When Os on Al's site in wurtzite AlN (space group P63mc) (charge -1, spin 1, about C3v symmetry, nucleus: N with 3 Al at 1.82 to 1.85 Å and 1 Os at 2.12 Å, 2.12 Å from the atom with the most spin, mean of 3 alike) is calculated with r2SCAN on HSE06 geometries (remark: in a test radical the isotropic part was over 25% off the all-electron value), the ¹⁴N isotropic hyperfine coupling constant is 4.45 MHz and the ¹⁴N anisotropic hyperfine constant b (A∥ = a + 2b) is -1.54 MHz.